Within optB86b-vdW, the GaGePt(110) surface (No. 216) (8.4 Å film) (remark: doubtful) is found to have a DOS within ~0.2 eV of E_F of 0.495 states/eV per atom.
Within PBEsol, Ag2LaZn (No. 166) is found to have a DOS within ~0.2 eV of E_F of 0.701 states/eV per atom and a mean Fermi velocity ⟨v_F⟩ of 4.814 10⁵ m/s.